First-principles data

According to WC, Ag1 Al2 Li1 Se4 (space group I-4) has a V/N of 24 Å³ per atom. According to SOGGA, Ge1 Ni1 Ti1 (space group P-62m) has a V/N of 13 Å³ per atom. At the LDA level, C3 Pb1 Si3 Sn1 (space group Pm) (under biaxial strain of +2% in the (001) plane) shows a V/N of 15 Å³ per atom. According to PBEsol, Al4 In1 Rh1 Y1 (space group P4/mmm) has a V/N of 19 Å³ per atom. According to PET-OMAD-S (machine-learned potential), Br4 I2 K2 Li1 Sc1 (space group I4/m) (under biaxial strain of +0.75% in the (110) plane) has a V/N of 31 Å³ per atom. According to r²SCAN+rVV10, As1 B5 N2 P2 (space group I-4m2) (at 5 GPa) has a V/N of 9 Å³ per atom. According to r²SCAN, Ba1 In2 (space group P6₃/mmc) has a V/N of 33 Å³ per atom. According to PET-OMAD-S (machine-learned potential), Al1 W1 (space group Pmma) has a V/N of 15 Å³ per atom. At the PET-OMat-S (machine-learned potential) level, Rh2CoAl3 (space group P4/mmm) shows a V/N of 13 Å³ per atom. According to r²SCAN, Br6 Ge1 Sb1 Tl1 (space group P312) has a V/N of 36 Å³ per atom. At the r²SCAN level, LaPtAuIn (space group R3m) shows a V/N of 23 Å³ per atom. At the rVV10 level, Hf1 N4 Nb1 Ta2 (space group Pmm2) shows a V/N of 11 Å³ per atom.